* UV2O8 [C2/m, No. 12], without spin polarization: r2SCAN+rVV10 density 5.53 g/cc, cohesive energy 6.25 eV atom⁻¹ [measured: UV2O8 (orthorhombic, Pnma): density = 4.43 g/cm³ (experimental density)]
* paraelectric LiNbO3: DFT (r2SCAN) ΔH_f -2.76 eV atom⁻¹ [measured: LiNbO3 (hexagonal, R3c): formation enthalpy = -1365.2 kJ/mol (298 K)]